Calculated properties

* gas-phase reaction Te(NH2)2 → Te(NH2) + NH2: a collision-limit estimate on ωB97M(2)//PBE0-D3(BJ) (remark: not checked against measurements) upper limit of log10 k∞ (k∞ in s⁻¹) at 200 °C -7.8, upper limit of log10 k∞ (k∞ in s⁻¹) at 300 °C -3.3, upper limit of log10 k∞ (k∞ in s⁻¹) at 400 °C -0.1
* gas-phase reaction PbEt2 → PbEt + Et: a collision-limit estimate on ωB97M-V//PBE0-D3(BJ) (remark: not checked against measurements) upper limit of log10 k∞ (k∞ in s⁻¹) at 200 °C 1.7, upper limit of log10 k∞ (k∞ in s⁻¹) at 300 °C 4.8, upper limit of log10 k∞ (k∞ in s⁻¹) at 400 °C 7.1